Al₂Ti₈SbN₄ in Pmm2, No. 25, spin polarization neglected
functional: r²SCAN
average volume per atom: 14.1 A^3/atom

ZnKHTe in P6₃mc, No. 186
functional: r2SCAN+rVV10
shear modulus G: 18 GPa
Young's modulus (Y): 45 GPa